Relaxed structures from a DFT study of these cases:
- a Si vacancy with added 2 H near the interface of Si4O5N2 on Si(001)
- a Si vacancy near the interface of Si4O5N2 on Si(001)

They can include metastable forms and reference structures, such as a clean host or a free molecule. Learned potentials proposed many of the starting structures, and made any amorphous part.

A periodic cell (H8N22O54Si153), relaxed in HSE06:
237
Lattice="11.5491 0 0 0 11.5491 0 -0.5436 -0.5228 28.8671" pbc="T T T"
O 10.924 7.294 0.14
O 0.395 11.333 0.316
O 3.308 11.303 0.339
Si 10.303 11.414 0.506
Si 2.208 3.559 0.628
Si 9.311 3.838 0.58
O 5.174 6.025 0.605
Si 4.949 11.242 0.63
Si 4.586 7.529 0.669
Si 5.201 3.295 0.812
Si 9.483 7.436 0.981
Si 2.284 7.571 1.029
Si 1.849 11.335 1.126
Si 9.57 1.78 1.82
O 5.557 8.064 1.859
Si 5.477 5.231 2.046
Si 1.799 5.506 2.025
Si 9.556 9.563 1.958
Si 5.485 1.46 2.12
Si 1.846 1.822 2.215
Si 9.375 5.513 2.229
Si 5.535 9.654 2.3
Si 1.82 9.406 2.387
Si 7.585 1.703 3.259
Si 11.364 1.841 3.409
Si 11.404 5.536 3.424
Si 7.393 5.589 3.428
Si 7.622 9.631 3.394
Si 3.649 5.54 3.507
Si 11.336 9.43 3.516
Si 3.7 1.708 3.621
Si 3.689 9.545 3.748
Si 7.498 3.625 4.735
Si 7.498 7.589 4.713
Si 7.584 -0.085 4.817
Si 11.354 7.469 4.813
Si 11.364 11.425 4.779
Si 3.7 3.663 4.913
Si 11.379 3.681 4.857
Si 3.697 7.487 4.878
Si 3.642 11.432 5.049
Si 9.407 7.493 6.141
Si 5.643 3.641 6.214
Si 1.746 3.655 6.233
Si 9.416 3.669 6.161
Si 1.733 7.499 6.187
Si 5.638 7.521 6.19
Si 1.667 11.406 6.249
Si 5.659 11.399 6.221
Si 9.478 11.414 6.191
Si 9.414 5.588 7.549
Si 1.707 9.442 7.527
Si 5.613 9.448 7.548
Si 9.445 9.441 7.503
Si 5.624 1.738 7.594
Si 1.72 1.751 7.607
Si 9.455 1.763 7.57
Si 1.742 5.593 7.58
Si 5.646 5.588 7.558
Si 3.673 1.718 8.917
Si 7.537 1.724 8.941
Si 3.693 5.593 8.92
Si 11.352 5.59 8.93
Si 7.538 9.435 8.9
Si 11.357 9.445 8.896
Si 3.643 9.457 8.864
Si 11.365 1.742 8.957
Si 7.527 5.571 8.962
Si 3.677 3.635 10.266
Si 7.517 3.624 10.307
Si -0.175 3.652 10.299
Si -0.178 7.549 10.27
Si 7.523 7.527 10.278
Si 3.651 7.559 10.251
Si -0.173 11.345 10.302
Si 3.65 11.342 10.273
Si 7.527 11.341 10.29
Si 1.766 3.615 11.647
Si 9.449 3.585 11.638
Si 9.457 7.55 11.623
Si 5.571 7.602 11.606
Si 5.572 11.333 11.622
Si 5.576 3.614 11.654
Si 1.741 7.523 11.657
Si 1.759 11.328 11.685
Si 9.449 11.336 11.655
Si 5.513 5.636 12.853
Si 9.499 5.564 12.854
Si 5.543 1.655 13.023
Si 1.747 5.55 12.967
Si 1.745 1.702 13.061
Si 9.446 1.674 13.053
Si 1.795 9.419 13.091
Si 9.426 9.446 13.052
Si 5.618 9.488 13.076
Si 7.512 5.746 14.012
Si -0.197 5.408 14.284
Si 3.667 5.609 14.327
Si -0.179 1.614 14.446
Si 7.473 1.682 14.362
Si -0.19 9.377 14.381
Si 3.655 1.667 14.462
Si 3.739 9.429 14.503
Si 7.538 9.618 14.497
Si 7.326 3.827 15.246
Si -0.19 7.346 15.543
Si 7.525 7.531 15.539
Si 3.676 3.693 15.7
Si 11.239 3.537 15.793
Si 3.863 7.448 15.814
Si 3.608 -0.235 15.934
Si -0.188 11.222 15.854
Si 7.585 -0.017 16.053
H 0.925 7.209 16.499
Si 9.043 3.86 16.723
Si 5.647 4.427 16.782
Si 9.433 7.1 16.756
H 2.729 7.356 16.755
Si 5.835 6.776 16.923
H 1.79 1.739 17.029
Si 1.747 3.247 16.963
Si 5.537 -0.02 17.323
Si 1.624 10.753 17.274
N 9.211 5.439 17.375
Si 9.652 -0.029 17.474
O 8.299 2.751 17.745
O 1.457 9.147 17.872
O 6.066 3.974 18.334
O 5.382 10.168 18.27
N 5.633 1.393 18.409
N 9.718 7.65 18.405
O 10.243 1.128 18.519
O 1.998 3.758 18.503
O 6.296 7.001 18.483
O 9.414 10.257 18.459
Si 6.907 2.61 18.585
Si 9.617 6.01 18.909
Si 1.825 0.089 19.441
O 11.024 5.386 19.393
Si 9.352 8.967 19.425
Si 1.739 8.733 19.459
O 3.375 8.776 19.549
N 3.555 0.005 19.613
Si 4.408 10.027 19.581
Si 4.542 1.412 19.788
N 1.03 1.625 19.932
Si 7.105 7.099 19.886
Si 10.851 1.401 20.018
Si 1.939 3.164 20.017
N 7.77 8.7 20.038
O 7.424 2.329 20.078
N 8.44 5.953 20.117
O 1.192 7.285 20.11
N 1.211 10.192 20.251
N 3.481 2.615 20.581
Si 0.422 5.855 20.616
O 10.359 9.133 20.738
O 5.378 9.77 20.848
O 7.54 -0.262 20.853
O 10.578 0.112 20.943
O 10.139 2.586 20.868
O 1.386 4.511 20.86
H 6.091 6.874 20.92
Si 6.986 9.786 21.092
Si 7.05 1.24 21.236
N 5.369 1.251 21.332
Si -0.155 10.306 21.251
Si 9.049 5.727 21.703
N 10.802 6.027 21.937
H 2.893 0.599 22.075
Si 3.881 1.681 22.072
O 8.717 4.239 22.238
Si 9.277 2.73 22.256
O 7.989 1.751 22.444
O 8.112 6.76 22.528
O 7.294 9.314 22.621
O 0.387 10.459 22.777
Si 7.231 7.852 23.313
O 5.649 7.45 23.365
O 10.196 2.425 23.543
H 1.389 4.925 23.64
O 3.973 2.075 23.651
Si 11 6.248 23.654
O 10.831 7.82 24.045
Si 0.99 10.946 24.222
O 2.509 -0.02 24.347
H 7.101 4.412 24.298
N 0.87 5.513 24.276
O 3.242 8.101 24.347
O 9.682 5.616 24.389
Si 4.723 7.522 24.689
O 0.083 0.614 24.759
Si 3.593 1.061 24.908
N 7.844 7.774 24.909
Si 10.465 1.699 24.959
N 7.147 4.973 25.136
N 0.904 9.519 25.158
Si 8.416 6.118 25.276
Si 10.927 8.791 25.344
O 4.906 0.264 25.421
O 4.635 6.03 25.354
O 9.802 9.94 25.452
O 9.182 0.934 25.588
Si 2.214 8.518 25.554
N 5.391 8.617 25.835
Si 1.36 5.568 25.937
O 10.907 2.842 25.993
Si 7.07 8.84 26.037
N 7.273 10.56 26.035
O 3.056 1.975 26.126
Si 5.771 5.152 26.142
O 1.829 7.089 26.215
Si 8.899 11.035 26.251
O 2.493 4.488 26.357
Si 5.923 -0.083 26.655
O 10.902 7.928 26.703
O 2.981 9.378 26.67
N 5.123 3.689 26.78
N 8.899 6.169 26.904
Si 3.422 3.315 26.994
N 0.022 5.274 26.984
Si 4.471 9.094 27.189
O 6.467 1.299 27.297
Si -0.398 3.649 27.357
O 6.327 6.028 27.4
Si 10.479 6.527 27.403
O 7.477 8.379 27.545
O 9.23 11.038 27.843
Si 6.09 2.76 27.917
Si 7.658 6.791 27.918
N 5.108 10.534 27.892
O 0.739 2.849 28.169
O 4.39 7.89 28.244
O 9.933 3.655 28.388
O 7.466 3.411 28.46
H 1.227 7.28 28.537
N 3.204 3.011 28.71

A periodic cell (H8N22O54Si153, charge -1, net moment 1 μB), relaxed in HSE06:
237
Lattice="11.5491 0 0 0 11.5491 0 -0.5436 -0.5228 28.8671" pbc="T T T"
O 10.909 7.28 0.147
O 0.391 11.349 0.321
O 3.3 11.316 0.34
Si 10.299 11.413 0.517
Si 9.298 3.83 0.578
O 5.154 6.03 0.611
Si 4.94 11.244 0.633
Si 2.196 3.564 0.655
Si 4.573 7.536 0.676
Si 5.184 3.293 0.827
Si 9.471 7.44 0.991
Si 2.274 7.583 1.038
Si 1.844 11.349 1.134
Si 9.566 1.784 1.828
O 5.553 8.074 1.858
Si 1.796 5.52 2.038
Si 9.556 9.569 1.968
Si 5.481 1.46 2.131
Si 5.468 5.237 2.052
Si 1.843 1.83 2.236
Si 9.376 5.513 2.228
Si 5.532 9.663 2.303
Si 1.818 9.422 2.394
Si 7.582 1.718 3.268
Si 11.36 1.857 3.421
Si 7.392 5.601 3.426
Si 11.402 5.555 3.432
Si 7.619 9.648 3.398
Si 3.648 5.559 3.518
Si 11.338 9.451 3.526
Si 3.701 1.723 3.637
Si 3.688 9.566 3.753
Si 7.5 3.645 4.741
Si 7.501 7.606 4.713
Si 7.586 -0.068 4.825
Si 11.357 7.492 4.819
Si 11.366 11.446 4.791
Si 3.703 3.684 4.923
Si 11.382 3.702 4.865
Si 3.699 7.511 4.884
Si 3.645 11.449 5.063
Si 9.41 7.527 6.143
Si 9.481 -0.105 6.2
Si 1.749 3.682 6.242
Si 5.648 3.671 6.222
Si 9.419 3.7 6.166
Si 1.736 7.53 6.194
Si 5.643 7.551 6.191
Si 5.664 11.425 6.231
Si 1.67 11.434 6.262
Si 9.424 5.626 7.548
Si 1.713 9.472 7.54
Si 9.45 9.474 7.512
Si 1.728 1.782 7.619
Si 5.632 1.769 7.6
Si 9.463 1.797 7.574
Si 1.75 5.626 7.587
Si 5.653 5.624 7.561
Si 5.622 9.476 7.557
Si 3.685 1.755 8.926
Si 7.546 1.772 8.944
Si 3.703 5.633 8.925
Si 11.36 5.631 8.934
Si 3.654 9.491 8.875
Si 7.545 9.48 8.911
Si 11.362 9.482 8.907
Si 11.37 1.782 8.966
Si 7.54 5.629 8.956
Si -0.166 -0.163 10.312
Si 3.668 -0.169 10.282
Si 7.533 -0.156 10.295
Si -0.166 3.698 10.305
Si 3.692 3.678 10.271
Si 7.53 3.688 10.292
Si -0.163 7.587 10.281
Si 3.667 7.595 10.264
Si 7.542 7.576 10.291
Si 5.587 -0.158 11.641
Si 1.778 3.666 11.649
Si 5.603 3.7 11.643
Si 9.45 3.657 11.634
Si 9.476 7.602 11.64
Si 5.592 7.658 11.617
Si 1.773 -0.183 11.687
Si 9.452 -0.16 11.662
Si 1.755 7.559 11.668
Si 9.518 5.622 12.879
Si 5.519 5.704 12.877
Si 9.435 1.747 13.036
Si 5.569 1.752 13.001
Si 1.782 5.59 12.985
Si 1.751 1.747 13.051
Si 1.835 9.462 13.093
Si 5.633 9.54 13.093
Si 9.458 9.501 13.067
Si 7.524 5.792 14.034
Si -0.165 5.455 14.303
Si -0.197 1.665 14.41
Si 7.479 1.728 14.374
Si 3.684 1.798 14.422
Si 3.687 5.742 14.37
Si -0.144 9.396 14.385
Si 3.764 9.416 14.524
Si 7.567 9.619 14.508
Si 7.316 3.87 15.266
Si -0.066 7.391 15.564
Si 7.545 7.545 15.595
Si 3.63 3.795 15.709
Si -0.185 -0.266 15.799
Si 3.73 -0.123 15.792
Si -0.294 3.546 15.799
Si 3.616 7.515 15.948
Si 7.614 -0.012 16.05
Si 9.053 3.859 16.724
Si 5.616 4.474 16.78
Si 9.526 7.092 16.754
Si 5.733 6.839 16.899
Si 1.743 0.14 17.022
H 1.717 1.638 16.985
Si 1.687 4.109 17.024
H 1.535 5.576 17.204
Si 5.558 -0.027 17.301
N 9.292 5.426 17.379
Si 9.678 -0.047 17.468
H 1.868 7.893 17.459
O 8.288 2.76 17.759
O 1.224 8.228 18.124
O 5.344 10.133 18.208
O 6.035 3.961 18.324
N 5.631 1.355 18.426
N 9.737 7.623 18.413
O 9.456 10.228 18.448
O 10.239 1.1 18.541
O 2.016 3.526 18.524
O 6.266 6.986 18.471
Si 6.886 2.606 18.586
Si 9.664 5.996 18.921
Si 1.825 -0.035 19.378
O 11.074 5.399 19.447
Si 9.372 8.933 19.41
Si 4.4 9.949 19.537
N 3.545 -0.088 19.614
Si 1.751 8.458 19.627
O 3.373 8.692 19.551
Si 4.53 1.326 19.793
Si 7.112 7.066 19.845
Si 10.847 1.315 20.046
N 1.021 1.474 19.995
Si 1.913 3.009 20.043
N 7.785 8.664 20.008
O 7.396 2.312 20.088
N 8.453 5.919 20.108
N 1.176 10.05 20.122
O 1.307 7.121 20.544
N 3.468 2.509 20.606
O 7.542 -0.309 20.817
Si 0.426 5.717 20.752
O 10.359 9.044 20.751
O 5.389 9.703 20.796
O 10.556 0.009 20.944
O 10.137 2.504 20.898
O 1.327 4.321 20.918
H 6.125 6.842 20.907
Si 6.99 9.738 21.055
Si 7.041 1.185 21.217
Si -0.136 10.219 21.201
N 5.366 1.16 21.339
Si 9.005 5.654 21.704
N 10.748 5.895 22.001
H 2.927 0.477 22.108
Si 3.881 1.588 22.079
O 8.641 4.166 22.224
Si 9.244 2.674 22.258
O 7.98 1.667 22.442
O 8.086 6.688 22.554
O 7.282 9.261 22.593
O 0.477 10.381 22.709
Si 7.21 7.81 23.301
O 5.624 7.418 23.37
O 10.15 2.427 23.569
O 3.951 2.03 23.651
H 1.311 4.817 23.684
Si 10.951 6.176 23.691
O 10.792 7.757 24.066
Si 0.987 10.894 24.179
H 7.069 4.388 24.326
N 0.843 5.467 24.299
O 3.221 8.081 24.349
O 2.493 -0.06 24.38
O 9.644 5.552 24.443
O 0.044 0.556 24.667
Si 4.702 7.506 24.693
Si 3.575 1.034 24.917
N 7.815 7.75 24.908
Si 10.465 1.664 24.95
N 0.876 9.481 25.138
N 7.11 4.953 25.161
Si 8.379 6.095 25.298
Si 10.902 8.752 25.344
O 4.896 0.249 25.429
O 4.606 6.023 25.379
O 9.781 9.905 25.459
O 9.193 0.91 25.613
Si 2.19 8.492 25.552
N 5.367 8.613 25.831
O 10.969 2.778 25.993
Si 1.337 5.541 25.951
Si 7.048 8.827 26.031
N 7.262 10.548 26.038
O 3.042 1.953 26.136
Si 5.741 5.142 26.166
O 1.806 7.064 26.218
Si 8.891 11.008 26.261
O 2.469 4.464 26.376
Si 5.914 -0.092 26.66
O 10.888 7.903 26.713
O 2.953 9.359 26.669
N 5.098 3.676 26.796
N 8.869 6.161 26.923
Si 3.402 3.293 27.009
N -0.004 5.247 26.996
Si 4.447 9.09 27.186
O 6.456 1.291 27.306
Si -0.407 3.613 27.354
O 6.302 6.022 27.419
Si 10.456 6.504 27.412
O 7.45 8.373 27.544
Si 6.068 2.749 27.932
Si 7.633 6.792 27.934
N 5.089 10.529 27.891
O 9.219 11.009 27.853
O 0.715 2.841 28.209
O 4.374 7.888 28.244
O 9.887 3.604 28.337
O 7.432 3.411 28.488
H 1.214 7.291 28.547
N 3.186 3.002 28.725

A periodic cell (H8N22O54Si153, charge -2), relaxed in HSE06:
237
Lattice="11.5491 0 0 0 11.5491 0 -0.5436 -0.5228 28.8671" pbc="T T T"
O 10.906 7.28 0.147
O 0.384 11.347 0.316
O 3.293 11.313 0.334
Si 10.291 11.413 0.515
Si 2.193 3.561 0.649
Si 9.295 3.83 0.582
O 5.148 6.026 0.608
Si 4.934 11.241 0.632
Si 4.567 7.533 0.672
Si 5.183 3.291 0.826
Si 9.467 7.439 0.99
Si 2.267 7.58 1.034
Si 1.837 11.346 1.131
Si 9.559 1.782 1.829
O 5.549 8.072 1.851
Si 1.787 5.516 2.032
Si 9.547 9.568 1.967
Si 5.474 1.458 2.13
Si 5.46 5.235 2.051
Si 1.835 1.827 2.231
Si 9.366 5.513 2.229
Si 5.523 9.66 2.303
Si 1.808 9.419 2.39
Si 7.573 1.714 3.269
Si 11.353 1.854 3.421
Si 7.382 5.598 3.429
Si 11.393 5.551 3.432
Si 7.61 9.645 3.399
Si 3.637 5.555 3.515
Si 11.329 9.447 3.526
Si 3.691 1.72 3.635
Si 3.678 9.56 3.751
Si 7.488 3.642 4.744
Si 7.49 7.602 4.716
Si 7.576 -0.072 4.826
Si 11.347 7.488 4.821
Si 11.356 11.443 4.793
Si 3.691 3.681 4.921
Si 11.371 3.699 4.867
Si 3.687 7.506 4.884
Si 3.633 11.444 5.059
Si 9.4 7.522 6.147
Si 9.47 -0.11 6.203
Si 1.739 3.678 6.245
Si 5.633 3.668 6.222
Si 9.408 3.695 6.17
Si 1.726 7.525 6.198
Si 5.63 7.546 6.193
Si 5.649 11.418 6.228
Si 1.66 11.429 6.264
Si 1.702 9.467 7.544
Si 9.439 9.47 7.517
Si 1.716 1.777 7.622
Si 5.612 1.763 7.595
Si 9.448 1.792 7.579
Si 1.738 5.621 7.591
Si 5.639 5.619 7.564
Si 9.412 5.621 7.554
Si 5.608 9.471 7.558
Si 3.672 1.748 8.934
Si 7.522 1.765 8.938
Si 3.69 5.628 8.932
Si 11.348 5.627 8.941
Si 3.642 9.485 8.88
Si 7.53 9.474 8.914
Si 11.351 9.476 8.914
Si 11.359 1.777 8.97
Si 7.525 5.624 8.961
Si -0.175 -0.167 10.317
Si 3.654 -0.177 10.292
Si 7.516 -0.158 10.294
Si -0.177 3.691 10.31
Si 3.676 3.672 10.278
Si 7.509 3.676 10.287
Si -0.175 7.582 10.29
Si 3.65 7.59 10.273
Si 7.526 7.572 10.297
Si 9.429 3.645 11.623
Si 9.459 7.597 11.645
Si 5.575 7.652 11.627
Si 1.761 -0.2 11.701
Si 5.575 -0.171 11.651
Si 9.436 -0.167 11.656
Si 1.766 3.671 11.661
Si 5.587 3.699 11.651
Si 1.742 7.554 11.684
Si 9.493 5.602 12.863
Si 5.487 5.702 12.894
Si 5.561 1.746 13.005
Si 9.433 1.739 13.032
Si 1.743 5.591 13.008
Si 1.745 1.741 13.051
Si 1.799 9.449 13.122
Si 5.607 9.53 13.112
Si 9.453 9.505 13.064
Si 7.508 5.793 14.026
Si -0.221 5.509 14.306
Si -0.199 1.658 14.413
Si 7.478 1.724 14.371
Si 3.678 1.792 14.429
Si 3.656 5.758 14.393
Si -0.185 9.312 14.408
Si 3.74 9.383 14.548
Si 7.561 9.598 14.504
Si 7.326 3.868 15.262
Si 7.609 7.53 15.606
Si 3.64 3.796 15.709
Si 0.125 7.362 15.653
Si 3.724 -0.137 15.796
Si -0.283 3.566 15.772
Si -0.185 11.251 15.774
Si 7.618 -0.022 16.039
Si 3.632 7.496 16.017
Si 9.076 3.864 16.709
Si 9.63 7.094 16.691
Si 5.632 4.484 16.773
Si 5.779 6.851 16.868
Si 1.731 0.127 17.021
H 1.694 1.625 16.984
Si 1.7 4.122 17.017
H 1.579 5.587 17.221
Si 5.564 -0.029 17.293
N 9.325 5.429 17.36
Si 9.695 -0.041 17.45
H 1.796 7.89 17.487
O 8.304 2.768 17.753
O 1.234 8.312 18.173
O 5.357 10.138 18.216
O 6.044 3.964 18.322
N 5.645 1.359 18.42
N 9.756 7.635 18.385
O 9.473 10.247 18.45
O 10.255 1.108 18.531
O 2.017 3.516 18.517
O 6.275 6.993 18.463
Si 6.901 2.614 18.572
Si 9.681 6.015 18.891
Si 1.836 -0.031 19.382
O 11.087 5.42 19.445
Si 9.395 8.935 19.384
Si 4.419 9.959 19.546
N 3.558 -0.079 19.615
O 3.4 8.698 19.604
Si 1.777 8.479 19.666
Si 4.543 1.335 19.781
Si 7.13 7.079 19.821
Si 10.858 1.32 20.034
N 1.032 1.478 20.004
Si 1.921 3.013 20.036
N 7.807 8.675 19.996
O 7.41 2.318 20.079
N 8.473 5.934 20.091
N 1.206 10.069 20.169
N 3.478 2.515 20.604
O 1.331 7.128 20.567
Si 0.44 5.727 20.746
O 10.373 9.051 20.74
O 7.567 -0.298 20.824
O 5.415 9.725 20.804
O 10.56 0.02 20.941
O 10.149 2.51 20.892
O 1.338 4.328 20.915
H 6.155 6.858 20.898
Si 7.018 9.745 21.044
Si 7.054 1.195 21.207
Si -0.136 10.229 21.203
N 5.38 1.171 21.332
Si 9.019 5.662 21.682
N 10.759 5.9 21.999
H 2.943 0.475 22.105
Si 3.892 1.59 22.067
Si 9.253 2.682 22.246
O 8.657 4.176 22.215
O 7.985 1.682 22.438
O 8.099 6.681 22.556
O 7.305 9.261 22.586
O 0.444 10.392 22.729
Si 7.222 7.81 23.288
O 5.633 7.424 23.365
O 3.957 2.029 23.645
O 10.156 2.425 23.562
H 1.337 4.844 23.673
Si 10.955 6.175 23.686
O 10.795 7.756 24.069
Si 0.979 10.901 24.185
H 7.071 4.397 24.314
N 0.846 5.466 24.299
O 3.224 8.079 24.346
O 2.489 -0.056 24.377
O 9.656 5.551 24.451
O 0.048 0.565 24.695
Si 4.708 7.507 24.685
Si 3.576 1.036 24.907
Si 10.458 1.669 24.948
N 7.819 7.75 24.903
N 0.878 9.483 25.143
N 7.116 4.951 25.157
Si 8.385 6.096 25.292
Si 10.904 8.752 25.343
O 4.892 0.245 25.428
O 4.612 6.021 25.368
Si 2.192 8.492 25.549
O 9.782 9.906 25.46
O 9.184 0.911 25.605
N 5.37 8.61 25.828
Si 1.338 5.543 25.949
O 10.944 2.788 25.996
Si 7.051 8.825 26.024
N 7.26 10.547 26.034
O 3.044 1.957 26.128
Si 5.744 5.141 26.159
O 1.809 7.066 26.218
Si 8.888 11.01 26.257
O 2.472 4.468 26.377
Si 5.91 -0.095 26.658
O 10.888 7.906 26.715
O 2.957 9.359 26.664
N 5.1 3.676 26.792
N 8.869 6.161 26.921
Si 3.403 3.294 27.005
N -0.002 5.25 26.995
Si 4.45 9.086 27.183
O 6.451 1.289 27.303
Si -0.411 3.618 27.355
O 6.302 6.02 27.414
Si 10.455 6.506 27.411
O 7.45 8.372 27.538
O 9.213 11.015 27.849
Si 6.068 2.748 27.93
Si 7.632 6.791 27.931
N 5.088 10.524 27.89
O 0.717 2.839 28.196
O 4.37 7.881 28.237
O 9.894 3.615 28.353
O 7.437 3.405 28.476
H 1.211 7.289 28.542
N 3.185 2.998 28.72

A periodic cell (H8N22O54Si153, charge +2), relaxed in HSE06:
237
Lattice="11.5491 0 0 0 11.5491 0 -0.5436 -0.5228 28.8671" pbc="T T T"
O 10.918 7.286 0.156
O 3.312 11.323 0.342
O 0.402 11.353 0.323
Si 10.311 11.418 0.51
Si 9.302 3.836 0.576
O 5.166 6.033 0.612
Si 4.951 11.25 0.627
Si 2.203 3.566 0.658
Si 4.585 7.54 0.675
Si 5.192 3.293 0.826
Si 9.477 7.446 0.991
Si 2.285 7.588 1.035
Si 1.855 11.354 1.13
Si 9.575 1.788 1.822
O 5.557 8.075 1.868
Si 5.478 5.239 2.046
Si 1.807 5.526 2.035
Si 9.566 9.576 1.961
Si 5.493 1.461 2.133
Si 1.853 1.831 2.238
Si 9.385 5.518 2.226
Si 5.543 9.668 2.295
Si 1.831 9.427 2.392
Si 7.594 1.721 3.26
Si 11.368 1.862 3.415
Si 7.401 5.605 3.419
Si 11.412 5.56 3.424
Si 7.631 9.655 3.388
Si 3.659 5.564 3.513
Si 11.348 9.456 3.517
Si 3.713 1.727 3.634
Si 3.703 9.575 3.751
Si 7.511 3.649 4.729
Si 7.511 7.613 4.697
Si 7.598 -0.063 4.816
Si 11.369 7.497 4.806
Si 11.377 11.45 4.782
Si 3.716 3.688 4.917
Si 11.392 3.708 4.856
Si 3.712 7.516 4.873
Si 3.66 -0.091 5.064
Si 9.421 7.531 6.123
Si 9.491 -0.104 6.189
Si 1.76 3.688 6.23
Si 5.664 3.676 6.212
Si 9.428 3.704 6.154
Si 1.748 7.535 6.177
Si 5.657 7.557 6.177
Si 5.684 11.433 6.228
Si 1.679 -0.11 6.252
Si 5.667 5.63 7.545
Si 9.434 5.633 7.528
Si 1.726 9.474 7.523
Si 5.636 9.478 7.544
Si 9.461 9.473 7.494
Si 1.738 1.788 7.605
Si 5.654 1.78 7.6
Si 9.473 1.8 7.56
Si 1.762 5.633 7.568
Si 3.697 1.76 8.906
Si 7.574 1.779 8.95
Si 11.378 1.787 8.948
Si 3.716 5.637 8.902
Si 7.554 5.636 8.94
Si 11.369 5.639 8.909
Si 3.665 9.495 8.856
Si 7.562 9.476 8.895
Si 11.373 9.487 8.885
Si 3.71 3.684 10.244
Si 3.684 7.597 10.24
Si -0.158 -0.16 10.287
Si 3.68 -0.165 10.257
Si 7.546 -0.169 10.282
Si -0.154 3.71 10.277
Si 7.558 3.712 10.291
Si -0.154 7.592 10.255
Si 7.547 7.575 10.283
Si 5.598 -0.169 11.614
Si 9.47 -0.149 11.648
Si 1.79 3.663 11.608
Si 5.619 3.688 11.617
Si 9.489 3.675 11.639
Si 1.764 7.567 11.633
Si 9.495 7.616 11.623
Si 5.594 7.651 11.612
Si 1.781 -0.166 11.652
Si 1.807 5.591 12.932
Si 5.548 5.682 12.853
Si 9.526 5.661 12.895
Si 5.607 1.738 12.964
Si 1.76 1.76 13.021
Si 9.433 1.757 13.02
Si 1.849 9.472 13.044
Si 5.644 9.539 13.078
Si 9.431 9.503 13.055
Si 7.529 5.787 14.047
Si -0.083 5.413 14.319
Si 3.696 5.664 14.325
Si -0.193 1.686 14.37
Si 7.49 1.726 14.369
Si 3.712 1.78 14.351
Si -0.113 9.499 14.351
Si 3.751 9.482 14.49
Si 7.558 9.648 14.518
Si 7.32 3.863 15.268
Si 11.132 7.43 15.336
Si 7.465 7.562 15.573
Si 3.7 3.728 15.693
Si -0.215 -0.203 15.818
Si 3.745 -0.08 15.791
Si 11.2 3.533 15.817
Si 3.785 7.508 15.813
Si 7.612 0.007 16.057
H 2.526 7.432 16.605
Si 9.011 3.86 16.769
Si 5.641 4.44 16.817
Si 9.374 7.081 16.806
Si 1.746 0.074 17.029
H 1.736 1.711 16.958
Si 1.738 3.375 16.956
Si 5.757 6.791 16.967
Si 5.566 -0.013 17.308
N 9.261 5.433 17.417
Si 9.646 -0.031 17.495
O 8.283 2.747 17.781
H 0.066 7.983 18.213
O 1.02 8.191 18.157
O 5.329 10.124 18.156
N 5.628 1.354 18.431
O 6.047 3.95 18.353
N 9.804 7.64 18.414
O 9.441 10.22 18.441
O 10.24 1.112 18.539
O 1.983 3.625 18.529
O 6.287 6.962 18.505
Si 6.887 2.586 18.625
Si 9.694 5.993 18.962
Si 1.831 -0.011 19.43
O 11.123 5.43 19.436
O 3.292 8.713 19.352
Si 9.354 8.949 19.441
Si 4.37 9.931 19.477
N 3.546 -0.087 19.581
Si 1.692 8.468 19.615
Si 4.535 1.319 19.812
Si 7.121 7.038 19.904
N 1.022 1.506 19.959
N 7.774 8.648 20.005
Si 10.838 1.336 20.058
O 7.399 2.287 20.11
Si 1.925 3.036 20.069
N 8.482 5.923 20.125
N 1.178 10.079 20.132
N 3.476 2.515 20.591
O 1.318 7.139 20.556
O 10.373 9.056 20.74
O 5.346 9.637 20.728
O 7.496 -0.333 20.796
Si 0.438 5.731 20.787
O 10.556 0.019 20.931
O 10.136 2.522 20.901
O 1.343 4.335 20.925
H 6.109 6.802 20.933
Si 6.944 9.716 21.052
Si 7.038 1.162 21.247
Si -0.136 10.238 21.231
N 5.358 1.149 21.348
Si 9.015 5.655 21.75
N 10.757 5.896 22.011
H 2.902 0.504 22.087
Si 3.879 1.598 22.101
O 8.625 4.16 22.219
Si 9.245 2.675 22.282
O 7.998 1.639 22.447
O 8.073 6.718 22.52
O 7.233 9.254 22.578
O 0.484 10.401 22.714
Si 7.191 7.808 23.32
O 5.615 7.403 23.371
O 10.164 2.438 23.572
O 3.953 2.038 23.656
Si 10.964 6.182 23.718
H 1.19 4.677 23.767
O 10.815 7.761 24.075
Si 0.998 10.907 24.203
H 7.068 4.38 24.34
N 0.851 5.463 24.305
O 3.223 8.09 24.347
O 2.506 -0.049 24.367
O 9.621 5.562 24.404
O 0.054 0.575 24.661
Si 4.697 7.504 24.704
Si 3.582 1.038 24.935
N 7.821 7.756 24.906
Si 10.474 1.675 24.966
N 0.883 9.493 25.143
N 7.106 4.963 25.162
Si 8.378 6.097 25.306
O 4.909 0.258 25.426
O 4.599 6.025 25.39
Si 10.91 8.763 25.357
O 9.788 9.916 25.447
O 9.2 0.92 25.611
Si 2.197 8.5 25.556
N 5.374 8.616 25.829
O 10.983 2.797 25.992
Si 1.346 5.546 25.964
Si 7.053 8.834 26.036
N 7.27 10.554 26.033
O 3.041 1.958 26.142
Si 5.738 5.147 26.174
O 1.801 7.073 26.21
Si 8.898 11.015 26.259
O 2.473 4.465 26.384
Si 5.927 -0.084 26.662
O 10.891 7.915 26.723
O 2.96 9.365 26.672
N 5.102 3.677 26.8
N 8.88 6.165 26.923
Si 3.407 3.298 27.017
N 0.005 5.255 27.008
Si 4.456 9.097 27.186
O 6.473 1.298 27.304
Si -0.399 3.622 27.363
O 6.308 6.029 27.421
Si 10.465 6.513 27.421
O 7.462 8.378 27.544
O 9.23 11.014 27.849
Si 6.077 2.752 27.932
Si 7.639 6.796 27.935
N 5.099 10.536 27.889
O 0.716 2.843 28.219
O 4.388 7.899 28.25
O 9.887 3.607 28.334
O 7.432 3.423 28.498
H 1.218 7.299 28.548
N 3.191 3.002 28.732
